First-principles data

When AgRhSe4 in P2/m, #10 is calculated with r2SCAN, the ε″ (interband, 0.5 eV) is 2.9, the ε″ (interband, 0.75 eV) is 15, the ε″ (interband, 1 eV) is 19, the ε″ (interband, 1.25 eV) is 23, the ε″ (interband, 1.5 eV) is 24 and the ε″ (interband, 2 eV) is 17.